First-principles data

r²SCAN run on trigonal CsKBiF₆ (P3m1, #156) (remark: doubtful: the cell and its end members may not have kept one structure) finished: energy of mixing ΔE_mix (reference states: Cs₂BiF₆ and K₂BiF₆, both in space group P3̄m1) = 13.08 meV per atom